{"compound": "amorphous SiO2 surface bearing 4.1 OH groups per nm²", "system": "reaction O-H* + RuCpEt(CO)2 → O-Ru(C5H5)(CO)2* + C2H6 (RuCpEt(CO)2 = dicarbonyl(cyclopentadienyl)(ethyl)ruthenium) at a full inhibitor layer of (dimethylamino)trimethylsilane (bound by SiMe3(NMe2) + H* → SiC3H9* + C2H7N; 2.8 per nm²), less one molecule per cell,, A = 1.45 nm² per cell", "method": "r²SCAN+rVV10", "remark": "not checked against measurements; a spectator ligand has slipped on or left its metal; one patch of a glass that a learned potential made; the slab has a lower form", "transition-state energy (relative to the separated reactants) [eV]": 2.02, "activation barrier (from the adsorbed state) [eV]": 2.73, "shift of the transition-state energy by the inhibitor (inhibited less uninhibited surface, each at its best site) [eV]": 1.91}
{"compound": "WSi2", "space_group": "I4/mmm", "system": "Ti migration by the interstitial mechanism", "method": "optB86b-vdW on r²SCAN geometries", "remark": "not checked against measurements", "migration barrier (within the (001) plane) [eV]": 1.02, "upper bound on the migration barrier (in all three dimensions) [eV]": 2.91}